Compound, Symmetry, System, Method, Remark, Result
V3SiC, Pnma, "neutral C vacancy, 40-atom cell", r²SCAN, -, mean outward displacement of first-shell atoms from the defect site -0.049 Å; maximum atomic displacement in the host lattice 0.381 Å
BaMg₂AgSi, I4mm, -, rMGGAC, -, density of states within about 0.4 eV of the Fermi energy 0.418 states/eV per atom
MgAg₃Ga₃, -, "(10-11) film, thickness ≈ 13 Å, indices referred to the ordered cell, Zn substituted for the outermost Ag", PBEsol, -, E_vac − EF 4.21 eV
Zr3S, I-4, -, PET-OMat-S (machine-learned potential), -, bulk modulus 114 GPa
ordered W₁.₅Mo₀.₅TaAl, Pm, -, PBEsol, -, atomic volume 15.7 A^3/atom
AuAl₇, Fm3̄m, "Zn substitutional on Al (next to 12 Al), site fraction 1/56", optB88-vdW, doubtful: it includes the strain energy of another functional's geometry, substitution energy 0.20 eV
Ba₂PdAg₃Sb₄, P4̄m2, "neutral missing Ba atom, 30-atom simulation cell", r²SCAN, -, density of states within about 0.4 eV of the Fermi energy 0.442 states/eV per atom
WPtNi2, I-4m2, "(100) surface, 7.3 Å film", LDA, -, E_vac − EF 5.44 eV